First-principles data

Q: What does GGA-PBE give for the neutral N vacancy (V_N) (site 8 of 8) in GeN4Si2 (space group Pm, no. 6) (28-atom simulation cell)?
A: The mean outward shift of the defect site's first shell of neighbours is -0.082 Å and the largest shift of a host atom is 0.146 Å.

Task: estimate the GGA-PBEsol result for the (001) surface of OsO2 (space group P42/mnm) (8.0 Å film).
Answer: mean distance to the nearest neighbour 1.903 Å, distance between the film's outermost nuclei 6.136 Å and shortest distance between two atoms 1.842 Å

Q: What does DFT-LDA give for a neutral Zr interstitial in ZrO2 (space group P42/nmc) (under -1.2% of biaxial strain in the (001) plane, 24-atom cell)?
A: The calculated widest gap near the Fermi level is 1.759 eV and the calculated gap between filled and empty levels is 1.262 eV.
Experimentally, undoped ZrO2 (tetragonal, P42/nmc) has a band gap of 5.8 eV.

Task: estimate the PET-OMat-S (machine-learned potential) result for a (010) slab of MnNb (space group Cmmm, no. 65) (slab thickness = 6.7 Å).
Answer: surface energy 1.79 J/m2

Q: What does GGA-PBEsol give for a substitutional Si impurity at the Ga site (Si_Ga) in AlAs3Ga2 (space group Imm2, no. 44) (sublattice concentration 1/10)?
A: The lattice constant a is 4.012 Å, the lattice constant b is 12.09 Å, the lattice constant c is 5.684 Å, the mean distance from the doped site to its 4 nearest neighbours is 2.405 Å and the change in volume per atom is -0.115 %.

Q: What does DFT-LDA give for a (100) slab of As5Ga4In (space group I-4, no. 82) (slab thickness = 9.1 Å)?
A: The ionization energy is 5.10 eV.

Task: estimate the rev-vdW-DF2 result for a sheet of InS (space group P63/mmc) (1 layer).
Answer: mean electron effective mass 0.24 m_e

Task: estimate the HSE06@PBE result for a (110) slab of zinc telluride (ZnTe) (space group F-43m, no. 216) (slab thickness = 4.4 Å).
Answer: calculated band gap 3.16 eV
When bulk ZnTe (sphalerite, F-43m) is measured, the band gap is 2.25 eV (at Γ).

Task: estimate the RPBE+D3 result for a (110) slab of β-cristobalite silica (space group I-42d, no. 122) (slab thickness = 5.3 Å) (remark: doubtful: it includes the strain energy of another functional's geometry).
Answer: surface energy 1.26 J/m2
As measured, SiO2 (amorphous) has a mean surface energy of 0.259 J/m² (296 K, surface in air, HF solution calorimetry).

Q: What does PET-OMat-S (machine-learned potential) give for a neutral Ga-on-Co antisite in Heusler Co2MnGa (space group Fm-3m) (32-atom cell, from the pure elements)?
A: The formation energy is 0.76 eV.

Q: What does vdW-DF-cx give for MgCd3Se2Te2 (space group Pm)?
A: The calculated band gap is 0.49 eV.

Task: estimate the GGA-PBE result for a (010) slab of La2OS2 (space group Pnma, no. 62) (slab thickness = 8.2 Å).
Answer: electron affinity 2.15 eV

Q: What does GGA-PBEsol give for L12 Fe3Pt (space group Pm-3m, no. 221)?
A: The net magnetic moment is 2.11 μB/atom.
In experiments on it, the saturation moment per atom is 2.24 μB (Cu3Au type, 0 K, ordered state).

Q: What does DFT-LDA give for GaInO6Sc2 (space group Cm, no. 8)?
A: The hole mass (harmonic mean over directions) is 2.057 m_e.

Task: estimate the revPBE result for a (11-20) slab of Cd3SSeTe (space group P3m1, no. 156) (slab thickness = 8.7 Å).
Answer: ionization energy 5.48 eV

Task: estimate the r²SCAN result for a (110) slab of cubic gallium antimonide (slab thickness = 4.4 Å).
Answer: calculated smallest direct gap 1.538 eV
When bulk GaSb (cubic, F-43m) is measured, the band gap is 0.7 eV (300 K).

Q: What does BLYP give for the (001) surface of W2Mo (space group I4/mmm) (18.9 Å film) (remark: doubtful: it includes the strain energy of another functional's geometry)?
A: The surface energy is 3.38 J/m2.

Q: What does GGA-PBE give for a substitutional C impurity at the P site (C_P) (next to 1 Al and 3 In) in AlAsIn2P2 (space group P3m1, no. 156) (sublattice concentration 1/8)?
A: The lattice constant a is 4.100 Å, the lattice constant c is 10.06 Å, the mean distance from the doped site to its 4 nearest neighbours is 2.175 Å and the change in volume per atom is -3.737 %.

Task: estimate the GGA-PBEsol result for an isolated sheet of GeS2Sb2Te2 (remark: doubtful).
Answer: ionization energy 5.19 eV

Q: What does GGA-PBE give for a slab cut parallel to the (0001) plane of copper (Cu) (thickness ~8 Å, Pd replacing the outermost Cu atoms)?
A: The density of states within about 0.2 eV of the Fermi level is 0.420 states/eV per atom.

Task: estimate the GGA-PBEsol result for a neutral interstitial C atom (C_i) in H2TiZr (space group Pmmm, no. 47) (32-atom simulation cell).
Answer: largest shift of a host atom 0.138 Å

Q: What does r2SCAN+D3(BJ) give for a substitutional I impurity at the S site (I_S) (site 1 of 3) in MoS3SeTa (space group P3m1, no. 156) (sublattice concentration 1/12)?
A: The substitution energy is 0.52 eV.

Task: estimate the DFT-LDA result for the neutral Au vacancy (V_Au) (site 3 of 4) in Au7Cu (space group C2/m, no. 12) (gold-rich, 24 atoms/cell) (remark: doubtful: it includes the strain energy of another functional's geometry).
Answer: formation energy 1.83 eV

Q: What does GGA-PBEsol give for Pd3Pt2NiSi2Ge (space group Pm)?
A: The volume is 13.8 Å³/atom.

Q: What does PBE+D3(BJ) give for α-thallium?
A: The density of states within about 0.4 eV of the Fermi level is 0.429 states/eV per atom.

Q: What does GGA-PBE give for a slab cut parallel to the (111) plane of gold (Au) (thickness ~7 Å, Pd replacing the outermost Au atoms) (remark: doubtful)?
A: The density of states within about 0.2 eV of the Fermi level is 1.246 states/eV per atom.

Task: estimate the GGA-PBEsol result for As4HfMg2Si (space group I-4, no. 82).
Answer: calculated band gap 0.90 eV

Q: What does GGA-PBEsol give for a neutral interstitial N atom (N_i) in Ba3Sr (space group P63/mmc, no. 194) (24-atom simulation cell)?
A: The largest shift of a host atom is 0.432 Å.

Q: What does GGA-PBEsol give for a (110) slab of Co2Fe5 (space group C2/m, no. 12) (slab thickness = 3.8 Å)?
A: The mean distance to the nearest neighbour is 2.317 Å, the distance between the film's outermost nuclei is 2.943 Å and the shortest distance between two atoms is 2.261 Å.

Q: What does r²SCAN give for a substitutional P impurity at the O site (P_O) in AlHO2 (space group Pa-3, no. 205) (sublattice concentration 1/16)?
A: The net spin moment of the cell is 1 μB and the largest spin moment on one atom is 0.184 μB.

Task: estimate the GGA-PBEsol result for Au3Cd2 (space group C2/m, no. 12).
Answer: calculated band gap 0.00 eV

Q: What does MACE-MPA-0 (machine-learned potential) give for As3Fe6Ni2P (space group Pm, no. 6)?
A: The formation energy is -0.20 eV/atom.